First-principles data

formula	symmetry	case	theory	remark	surface energy [J/m²]
Ba3Pt7Ag8	P-62m	(21-30) surface	r²SCAN	-	1.15
Cu1 In1 Pt2 Sn2 Zr3(101) surface	Imm2	-	r²SCAN	-	1.65
lithium lutetium telluride (LiLuTe2)	P-3m1	(10-13) surface plane	r²SCAN	-	0.39
Be1 Ge1 N2(100) surface	Pna2_1	-	r²SCAN	-	2.19
aluminum hafnium fluoride (AlHfF7)	Pnma	(110) surface plane	r²SCAN	-	0.69
FeB-type zirconium monogermanide(210) surface	-	-	r²SCAN	-	1.21
osmium zinc aluminum silicide (Os4ZnAl6Si)	P2	(001) surface plane	r²SCAN	may be polar	2.11
Mg4AgP3	Imm2	(101) surface	r²SCAN	-	0.52
Ge5 Hf3 O24 Sr8(210) surface	Pm-3m	-	r²SCAN	-	1.48
Ni13Pd4PtIn6N4	Pmm2	(001) surface, no spin	r²SCAN	-	1.29
BaCu8In7O15F	Cm	(24-1) surface	r²SCAN	-	0.67
Hf3Ti3C5O	Cm	(131) surface	r²SCAN	-	1.71
B2 Cd1 O5 Sr1(111) surface	C2/c	-	r²SCAN	-	0.81
Ba9Pd6O2	R-3	(3-1-21) surface	r²SCAN	-	0.47
metavanadic acid(100) surface	P-1	-	r2SCAN+U+rVV10	-	0.28
Bi1 O6 Sb1 Sc2(01-12) surface	R3	-	r²SCAN	may be polar	0.94